Calculated properties

bare Cu(111), reaction RuO4 → RuO3* + O* at a full inhibitor layer of 1,3-dimethylimidazol-2-ylidene (bound by IMe → C5H7N2* + ½ H2; 3.4 per nm²), less one molecule per cell,, 1.48 nm² cell, gas at 10 Pa | transition-state theory on optB88-vdW//r2SCAN+rVV10 (remark: not checked against measurements; the inhibitors move aside, over an unknown barrier; with estimated vibrations) | Arrhenius activation energy at 250 °C, relative to the adsorbed state 0.67 eV | log10 of the surface reaction rate constant relative to the adsorbed state, k in s⁻¹, T = 250 °C 6.7 | log10 of the backward rate constant (s⁻¹) at 250 °C 10.6 | log10(forward TOF / s⁻¹) at 250 °C, without the back reaction 4.3
Zn in place of one Si atom 2.7 Å below the Si-terminated hexagonal MoSi2(10-11) surface | BEEF-vdW on rescaled rev-vdW-DF2 geometries (remark: the same calculation in rev-vdW-DF2 missed its lab check on pure metals) | formation energy of substitutional Zn on the Si site (referenced to the elemental solids) 0.96 eV | ΔE_seg (this site minus the equivalent site at 4.5 Å depth) -0.03 eV